DFT-r2SCAN predicts that an O atom (bonded to 3 Ga; 3.62 Å from the defect) at an O vacancy holding one H (charge -1; as H on metal; the missing O was bonded to 2 In and 2 Ga; nearest metals Ga at 1.8 Å, In at 2.4 Å, Ga at 2.5 Å, In at 3.1 Å and In at 3.3 Å) in non-crystalline In–Ga–Zn oxide with [In]:[Ga]:[Zn] = 2:3:1 (remark: such values missed their lab check; a learned potential made the glass; it may ionize in a larger cell; metals trap two of the electrons, and in HSE06 such forms are almost never as stable as charge +1) has a nuclear quadrupole coupling constant C_Q of ¹⁷O of 6.14 MHz and a quadrupolar asymmetry parameter ηQ of 0.06.
DFT-r2SCAN gives polar orthorhombic (Pca21) ZrO2 with Eu on 12.5% of the cation sites and compensating vacancies on 3.12% of the O sites (mechanically free, single Zr28Eu4O62 SQS, monodomain, long axis as 1, polarization as 3, sign of P taken from the fluorite reference) (remark: not checked against measurements; a more distorted form of the stress-free polar phase is lower) a 31 component of the piezoelectric stress tensor e of -0.53 C/m², a 32 component of the piezoelectric stress tensor e of -1.11 C/m², a 15 component of the piezoelectric stress tensor e of -0.02 C/m² and a 24 component of the piezoelectric stress tensor e of 0.82 C/m².
DD-PBE0 on HSE06 geometries predicts that a substitutional Sr impurity at the Hf site paired with a substitutional Y impurity at the Hf site in HfZrO4 [Pc] (polar orthorhombic phase, Hf and Zr in alternate (001) planes, charge 0, spin 1/2, about C1 symmetry, nucleus: O with 2 Zr at 2.07 to 2.26 Å, 1 Hf at 2.15 Å and 1 O at 2.30 Å, 2.3 Å from the atom with the most spin) (remark: a lower, rearranged state exists) has a ¹⁷O hyperfine coupling (Axx + Ayy + Azz)/3 of -41.7 MHz, an A_dip(¹⁷O) (A∥ = A_iso + 2A_dip) of -43.5 MHz, an eQV_zz/h at the ¹⁷O nucleus of -3.88 MHz and a net spin within the atom's Voronoi cell of 0.264 electrons.
optB88-vdW//rev-vdW-DF2 predicts that the reaction 1/2 [RuF5]2(g) + 5/2 N2H4(g) → Ru(s) + 5/2 NHNH(g) + 5 HF(g) (remark: this method missed its lab check, putting depositions too far uphill) has a reaction Gibbs energy at 200 °C with all gaseous species at partial pressures of 1 bar of -3.30 eV, a reaction Gibbs energy at 300 °C with all gaseous species at partial pressures of 1 bar of -3.94 eV and a reaction Gibbs energy at 400 °C with all gaseous species at partial pressures of 1 bar of -4.58 eV.
transition-state theory with Eckart tunneling on ωB97M-V//ωB97X-D3(BJ) gives the gas-phase protolysis PtF6 + CH3CH2OH → Pt(CH3CH2O)F5 + HF (remark: this method missed its lab check on rates; in ωB97M-V at 300 °C it's limited by collisions, so only an upper bound; overstated, as the saddle lies below the reactants; strong spin-orbit coupling is left out) a log10 of the high-pressure-limit rate constant (cm³ molecule⁻¹ s⁻¹) at 100 °C of -9.5, a log10 of the high-pressure-limit rate constant (cm³ molecule⁻¹ s⁻¹) at 200 °C of -9.4, a log10 of the high-pressure-limit rate constant (cm³ molecule⁻¹ s⁻¹) at 300 °C of -9.4 and a log10 of the high-pressure-limit rate constant (cm³ molecule⁻¹ s⁻¹) at 400 °C of -9.3.
DFT-HSE06 gives Ce on Zr's site in ZrO2 [Pca21] (remark: this charge state isn't settled) a nearest-neighbor Ce-O distance (charge state +2) of 2.10 angstrom and a magnitude of the Ce displacement from its lattice site for defect charge +2 of 0.17 angstrom.
TASK on r2SCAN geometries gives cubic SrTiO3 (Pm-3m) with Sb on 12.5% of the Ti sites (2.1×10²¹ cm⁻³) (periodic array of neutral dopants, at the undoped r2SCAN lattice, no spin-orbit coupling) (remark: not checked against measurements; forms that distort the whole host were lower) a change in VBM energy due to doping, with the host atom cores as reference of -0.216 eV, a VBM spectral weight of 99 %, a Sb contribution to the valence band maximum of 0.0 %, a doping-induced conduction band edge shift (aligned at the host cores) of 0.205 eV, a CBM spectral weight of 70 % and an antimony character of the conduction band edge of 0.1 %.
rev-vdW-DF2 predicts that SiH4 on CoSi(100) (Co/Si termination) precovered by 1,4-diisopropyl-1,4-diazabutadiene at 0.6 per nm² (1.56 nm² cell, iPr-dad: 1,4-diisopropyl-1,4-diazabutadiene) (remark: an adsorbed state may be short-lived) has a net atoms-in-molecules (AIM) charge of the adsorbate of -0.09 e, a ΔΦ_ads of 0.19 eV and an upper end of the adsorbate's harmonic vibrational spectrum of 2086 cm⁻¹.
rev-vdW-DF2 gives the reaction NbF5* → NbF4* + F* on Si-terminated NbSi2(10-12) precovered with 9.8 H per nm² (1.53 nm² cell) (remark: this method missed its lab check on clean surfaces' barriers; the layer rearranges into a higher form than its reference, and a lower one may exist) an Ea,app (from the gas-phase reactant) of -0.11 eV.
rev-vdW-DF2 gives the TS geometry for migration of atomic fluorine into Rh(100) (weakest-bound atom of a 10.4 atoms/nm² F adlayer (6 per supercell), between its preferred adsorption site and its preferred subsurface site in the top 2.15 Å, others still adsorbed) (remark: rough, as the saddle is mainly a motion of other atoms; the saddle leads to a state with another adatom moved) a lower frequency of the two F modes orthogonal to the reaction coordinate in a rigid host of 354 cm⁻¹ and a ν⊥(F) (higher of two modes perpendicular to the path, fixed host) of 389 cm⁻¹.
RPBE//rev-vdW-DF2 gives the reaction Sc(MeCp)3* → Sc(cyclo[C(CH2)CHCHCHCH])(MeCp)2* + H* on Al/Sc-terminated Al3Sc(111) precovered with 2.5 CH3CH(CH2)CH3 per nm² (supercell area of 2.03 nm²) (remark: the surface itself rearranges; the layer rearranges into a higher form than its reference, and a lower one may exist; any barrier to entering the layer is left out) an Ea,app (from the gas-phase reactant) of 2.51 eV.
ωB97M-V//ωB97X-D3(BJ) gives gaseous V(SMe)4⁺ (cation of: tetrakis(methanethiolato)vanadium) a ground-state multiplicity of 1.
ωB97X-D3(BJ) predicts that the prereaction complex for the insertion CoCl2(g) + SiF2(g) → Co(SiClF2)Cl(g) (spin-3/2 state) has a ΔS(298 K, 1 bar) relative to separated reactants of -130.0 J/(mol K), a Co–F bond length (additional bond between the reactants) of 2.02 angstrom, a Co-F MBO (additional reactant–reactant bond) of 0.29, a Hirshfeld group charge Q of the atoms originating from the first reactant of 0.07 e and an excess of spin-up over spin-down electrons on the first reactant's atoms of 2.94.
ωB97X-D3(BJ) gives the reactant adduct in the vapor-phase ligand-exchange step Sn(C2H5)Cl3 + Zn(C2H5)2 → Sn(C2H5)2Cl2 + Zn(C2H5)Cl (S = 0) a Sn–Cl separation for the bond that undergoes scission in the reaction of 2.31 angstrom, a Mayer bond order of the Sn–Cl bond broken in the reaction of 0.95, a Zn–C separation for the bond that undergoes scission in the reaction of 1.97 angstrom, a Mayer bond order of the Zn–C bond broken in the reaction of 0.93, a separation of the tin and carbon atoms between which the reaction forms a bond of 3.58 angstrom and a MBO(Sn–C) for the bond formed during the reaction of 0.02.
DFT-r2SCAN predicts that a Ga atom (neighbours O at 1.83, 1.84, 1.84 and 1.88 Å; nearest metal Ga at 2.77 Å; 2.72 Å from the defect) at an O vacancy holding one H (charge 0; as H on metal; the missing O was bonded to 2 In and 2 Zn; nearest metals Zn at 1.7 Å, Zn at 1.8 Å, Ga at 2.7 Å, In at 2.7 Å and Ga at 3.3 Å) in amorphous InGaZnO4 generated with a cooling rate of 270 K/ps (remark: a learned potential made the glass; it may ionize in a larger cell; this form is never the stable one in HSE06) has a s-projected atomic spin population (PAW sphere) of 0.005 electrons, a spin-up minus spin-down p occupancy of the atom's PAW sphere of 0.005 electrons and a d-orbital spin population in the atom's PAW sphere of 0.001 electrons.
PBE0-D3(BJ)//ωB97X-D3(BJ) gives the Ta(CH3)4Br···Al(CH3)2Br product complex formed by gas-phase ligand exchange between Ta(CH3)3Br2 and Al(CH3)3 (S = 0) (remark: not checked against measurements) an enthalpy change from the free reactants at 298 K of -63.2 kJ mol⁻¹.
RPBE on rescaled r2SCAN geometries gives a free-standing 2.83 nm thick (001) film of Os2Al3 [I4/mmm] (20 atomic layers, both faces Al-terminated and cut 1.26 Å above the next Os layer) (remark: not checked against measurements) a per-atom excess energy E_exc vs. bulk (0 K) of 0.085 eV per atom and an excess energy per unit nominal surface area at 0 K of 1.37 J/m^2.
DFT-HSE06 predicts that an As atom on the Si site of a Si dangling bond backed by three N, near the interface of Si3N4 on the polar faces of GaN (N-face (000-1) GaN/a-Si3N4 interface 2, 5.1 Å into the Si3N4) (remark: one site in one model; not checked against measurements) has a passivation reaction energy (negative if exothermic) exchanging atoms with grey As and Si (Fermi level at mid-gap of GaN) of 0.91 eV.
HSE06 ΔSCF on r2SCAN geometries gives a substitutional C impurity at the P site paired with a vacant P site in zinc-blende InP (charge +2, atom: P with 4 In at 2.49 to 2.61 Å, 4.2 Å from the defect) (remark: such values missed their lab check, which had only other elements; one k-point can split like atoms by about 0.3 eV) a P 2p core-level binding energy shift from the defect-free crystal of 0.64 eV.
r2SCAN+rVV10 gives the reaction Zn-O + NH3 → Zn-NH2 + H-O of one molecule with one Zn-O bond in amorphous Zn2SiO4 (at one 2.01 Å bond picked for a low transition state and for a low product, with the attacked Zn bonded to 4 O, and the leaving O to 1 Si and 2 Zn at angles of 94° and 143° to the bond, at the transition state) (remark: a learned potential made the glass; other bonds change too; leaves out any barrier to the bond's final parting) an imaginary frequency (rest of the glass fixed) of 18 cm⁻¹, a separation between the Zn under attack and the departing O of 2.48 angstrom, a separation between the Zn under attack and the incoming molecule's N of 2.17 angstrom, an interatomic distance between the reacting molecule's N and the migrating H of 1.54 angstrom and a distance between the leaving O and the transferred H of 1.07 angstrom.
HSE06 on r2SCAN geometries gives an O atom (bonded to 2 In and 1 Ga at 1.84 to 2.18 Å) in non-crystalline In–Ga–Zn oxide with [In]:[Ga]:[Zn] = 2:1:2 (pristine, quenched model 5) (remark: such values missed their lab check; a learned potential made the glass) a nuclear quadrupole coupling constant C_Q of ¹⁷O of 5.12 MHz.
DFT-r2SCAN gives a substitutional Mg impurity at the Si site paired with a substitutional Ti impurity at the Si site in 4H-SiC [P63mc] (4H polytype, charge 0, C1 symmetry, local vibrational mode: the 2nd highest of 4, mostly of atoms other than the defect's Mg, in a phonon gap) (remark: its lab check passed, but had no case like this; the ground state's spin is unsure) a harmonic frequency ω of 668 cm⁻¹, a harmonic mode frequency ω (defect Mg as ²⁶Mg instead of ²⁴Mg) of 668 cm⁻¹ and a harmonic wavenumber for ¹²C → ¹³C isotopic substitution at a site 2.12 Å from the Mg atom of the defect of 655 cm⁻¹.
DFT-r2SCAN gives C at an interstitial site in zinc-blende GaAs (charge +1, C2v symmetry, atom: the defect's C, with 1 Ga and 2 As as neighbours) a largest eigenvalue of the on-site force-constant matrix (all other atoms held fixed) of 23.1 eV/Å², an intermediate principal value of the onsite force-constant tensor Φii (all other atoms clamped) of 22.6 eV/Å² and an on-site IFC (softest axis, other atoms fixed) of 2.32 eV/Å².
DFT-r2SCAN predicts that interstitial H in amorphous In-Ga-Mg oxide (In:Ga:Mg = 1:1:1) (charge -1, as a hydroxyl whose O is bonded to Ga at 1.87 Å, Mg at 2.10 Å, Mg at 2.20 Å, with the next O 1.65 Å from H) (remark: a learned potential made the glass; this method's wavenumbers just missed their lab check) has a harmonic O–H stretch wavenumber of 2965 cm⁻¹, an O-H bond length of 1.004 angstrom and a net Bader charge of H of 0.61 e.